DFT results

WC run on ordered AlSb0.75P0.25 in P-43m, ε_[111] = +1%, uniaxial finished: hole mass (harmonic mean over directions) = 0.190 m_e, energy relative to the unstrained cell = 0.856 meV/atom, uniaxial stress, positive in tension = 1.001 GPa
WC run on BiSb5Te9, nanosheet, uniaxially strained by +1% along a shortest lattice vector finished: hole mass (harmonic mean over directions) = 0.722 m_e